crystal; system; method; remark; result
InAs (F-43m) with Sb on 6.25% of the As sites (1.1×10²¹ cm⁻³); periodic array of neutral dopants, at the undoped r2SCAN+rVV10 lattice, no spin-orbit coupling; TASK on r2SCAN geometries; the same calculation in HSE06 missed its lab check; calculated doping-induced band gap change between the host-like band edges 0.020 eV
H diffusion along the Σ11 (113)[1-10] symmetric tilt grain boundary in bcc Mo; -; RPBE; the same calculation in r2SCAN missed its lab check; "ΔE_sub of H relative to the most stable H state there 1.13 eV; energy of the H interstitial relative to the lowest-energy H configuration there 0.00 eV"
reaction Rh(Cp)* → Rh(cyclo[CCHCHCHCH])* + H* on Al/Rh-terminated RhAl(110) precovered with 2.0 Al(CH3) per nm²; A = 1.01 nm²; harmonic transition-state theory on r2SCAN+rVV10//rev-vdW-DF2; the same calculation in rev-vdW-DF2 missed its lab check on clean surfaces' barriers; "base-10 logarithm of the forward reaction rate constant in s⁻¹ at 200 °C 2.2; base-10 logarithm of the forward reaction rate constant in s⁻¹ at 300 °C 4.1; base-10 logarithm of the forward reaction rate constant in s⁻¹ at 400 °C 5.4"
a free-standing (101) film of 6 cation layers cut from anatase (I41/amd) TiO2; 2×1 cell, bare, doped with 1 Sr for Ti and 1 O vacancy per 39 Å² cell, dopants in the second cation layer; one-shot HSE06 on r2SCAN+rVV10 orbitals and geometries; not checked against measurements; solution energy (taking up rock-salt SrO and giving off rutile TiO2) 0.639 eV per Sr
reaction Al(CH3)3* → Al(CH3)2* + CH3* on Al/Ni-terminated NiAl(110) precovered with 5.3 CH3 per nm²; A = 0.94 nm²; optB88-vdW//rev-vdW-DF2; this method puts whole depositions too far uphill; reaction energy with each species adsorbed separately -0.16 eV
gaseous Cr(CO)4(NMe3)⁺; quartet, cation of: tetracarbonyl(trimethylamine)chromium; B2GP-PLYP-D3(BJ)//ωB97X-D3(BJ); "a ground state's spin is unsure; spin-contaminated"; Eel(doublet) − Eel(quartet) -0.44 eV
amorphous indium gallium zinc oxide with an atomic ratio of In:Ga:Zn = 1:4:1; "Ga atom (bonded to 4 O; 3.05 Å from the defect) at an O vacancy (charge +2; the missing O was bonded to 3 Ga; nearest metals Ga at 2.3 Å, Ga at 2.3 Å, Ga at 2.9 Å, Zn at 3.0 Å and Ga at 3.0 Å)"; HSE06 on r2SCAN geometries; "such values missed their lab check; a learned potential made the glass; includes a lasting rearrangement of the glass"; ⁷¹Ga quadrupolar coupling constant C_Q -17.4 MHz
amorphous indium gallium zinc oxide with an atomic ratio of In:Ga:Zn = 1:3:2; "Ga atom (bonded to 5 O; 3.29 Å from the defect) at interstitial H (charge -1; as H on metal; nearest metals In at 1.9 Å, Ga at 1.9 Å, Zn at 2.0 Å, Ga at 3.1 Å and Ga at 3.3 Å)"; LAK on r2SCAN geometries; "such values missed their lab check; a learned potential made the glass; usually not the lowest form at this charge"; ⁷¹Ga quadrupolar coupling constant C_Q 20.7 MHz
4H-SiC; fluorine dopant on a carbon site adjacent to a vanadium dopant on a silicon site, 4H polytype, charge +3, spin 1/2, on the quasi-cubic site of C and the quasi-cubic site of Si, about C1 symmetry, nucleus: Si with 4 C at 1.85 to 1.95 Å and 1 V at 2.58 Å, 2.58 Å from the atom with the most spin; HSE06 hybrid DFT; the isotropic part lacks core polarization; "²⁹Si A-tensor principal component of least magnitude -13.1 MHz; ²⁹Si hyperfine parameter A2 (principal values ordered by magnitude) -14.2 MHz; largest-magnitude principal value of the ²⁹Si hyperfine tensor -15.0 MHz"
rutile SnO2; gallium dopant on a tin site adjacent to a tantalum dopant on a tin site (GaSn–TaSn), charge +1, spin 1/2, about Cs symmetry, nucleus: Sn with 6 O at 2.05 to 2.09 Å, 4.73 Å from the atom with the most spin, mean of 2 alike; HSE06 hybrid DFT; the isotropic part lacks core polarization; "smallest-magnitude ¹¹⁹Sn A-tensor principal component 17.4 MHz; intermediate-magnitude principal value of the ¹¹⁹Sn hyperfine tensor 20.6 MHz; tin-119 hyperfine tensor eigenvalue with the largest absolute value 20.7 MHz"
H3PO4 attack on a Si(OH)3-OSi(OH)3 cluster representing SiO2 with Si–O bond rupture in aqueous medium; microsolvated with 1 extra H2O, 1 mol·L⁻¹ etchant, associative (via adduct); LC-ωPBE-D3(BJ)/SMD//B3LYP-D4; this method missed its lab check; "Gibbs free energy barrier at 25 °C (largest rise from the reactants or any preceding minimum) 74.8 kJ/mol; common logarithm of the transition-state theory (TST) rate per bond per second in 1 molar etchant at 25 °C -0.3"
gas-phase conversion of W(OH)Cl4 to W(OH)2Cl3 via protonolysis by H2O with release of HCl; -; transition-state theory with Eckart tunneling on PW6B95-D3(BJ)//ωB97X-D3(BJ); "the same calculation in ωB97M-V missed its lab check on rates; strong spin-orbit coupling is left out"; "log10 of the high-pressure-limit rate constant (cm³ molecule⁻¹ s⁻¹) at 100 °C -15.0; log10 of the high-pressure-limit rate constant (cm³ molecule⁻¹ s⁻¹) at 200 °C -14.7; log10 of the high-pressure-limit rate constant (cm³ molecule⁻¹ s⁻¹) at 300 °C -14.5; log10 of the high-pressure-limit rate constant (cm³ molecule⁻¹ s⁻¹) at 400 °C -14.3"